{"compound": "tetragonal ScPd5Al4", "space_group": "P4/mmm", "method": "r²SCAN+SOC", "density of states within about 0.2 eV of the Fermi level [states/eV per atom]": 0.398}
{"compound": "monoclinic SrGeP2O8", "space_group": "C2/m", "system": "+2.4% biaxial strain in the (001) plane, other dimensions held", "method": "r²SCAN", "mean distance to the nearest neighbour [Å]": 1.653, "shortest distance from P to its first shell of neighbours [Å]": 1.506, "longest distance from P to its first shell of neighbours [Å]": 1.568}